Computed values

| Formula | Space group | Functional | net magnetic moment μ [Bohr magnetons per atom] |
|---|---|---|---|
| monoclinic La2O2(CO3) (lanthanum oxycarbonate) | No. 8 | r2SCAN+rVV10 | 0.0 |